B3LYP-D4/C-PCM with no outer waters gives aqueous [Cr(C3H2O4)2(H2O)2]⁻ (octahedral, quartet, ligand bound by 4 carboxyl O; ligand, in any protonation state: malonate) a shortest Cr–O(carboxyl) bond length of 1.936 Å, a largest distance from Cr to a coordinated carboxyl O atom of 1.952 Å and a Cr–O(water) bond distance of 2.079 Å.